{"formula": "MgInAlTe4", "sg": "I-4", "case": "+1% uniaxial strain along [100]", "xc": "PBE0-1/3", "calculated Eg^dir [eV]": 3.483}
{"formula": "Sr2HfZrO6", "sg": "Pm", "xc": "r²SCAN", "lowest zone-centre optic mode frequency (negative when imaginary) [cm⁻¹]": 51.01}
{"formula": "GaAlTeS", "sg": "P3m1", "xc": "LDA", "lowest zone-centre optic mode frequency (negative when imaginary) [cm⁻¹]": 68.08}
{"formula": "YAg", "sg": "P63/mmc", "xc": "PBEsol", "remark": "without LO-TO splitting", "highest-frequency Γ mode without LO–TO splitting [cm⁻¹]": 143}
{"formula": "YAg5", "sg": "F-43m", "xc": "MACE-MPA-0 (machine-learned potential)", "aggregate compressional wave velocity VP [km s⁻¹]": 3.752, "transverse wave speed cT in a polycrystalline solid [km s⁻¹]": 1.892, "Debye temperature (elastic) [K]": 232.5}
{"formula": "MnGaSn", "sg": "I4mm", "xc": "PBEsol", "remark": "not the ground state", "magnetic moment per atom [μ_B/atom]": 0.50}
{"formula": "Sr2FeCuO6", "sg": "R-3", "xc": "rev-vdW-DF2", "density of states N(E) averaged over approximately EF ± 0.2 eV [states/eV per atom]": 0.463, "spin polarization P close to the Fermi level [%]": -33.40, "largest local spin magnetic moment μ_spin [μB]": 2.353}
{"formula": "Sn3Pt2S8Se2", "sg": "P3m1", "case": "-1.5% uniaxial strain along [11-20]", "xc": "DD-r²SCANH", "calculated band gap [eV]": 1.21}
{"formula": "CdIn4P4Se", "sg": "R3m", "xc": "r²SCAN", "lowest zone-centre optic mode frequency (negative when imaginary) [cm⁻¹]": 32.71}
{"formula": "Au5Si", "sg": "P-62m", "xc": "r²SCAN", "E_form [eV/atom]": 0.14}
{"formula": "K3Al2GaSb3H3", "sg": "Cm", "xc": "r²SCAN", "remark": "doubtful", "directional harmonic mean hole mass ⟨1/mh*⟩⁻¹ [m_e]": 0.253}
{"formula": "NaMgPO4", "sg": "I-4", "case": "at 20 GPa", "xc": "r²SCAN", "remark": "without LO-TO splitting", "highest-frequency Γ mode without LO–TO splitting [cm⁻¹]": 1130}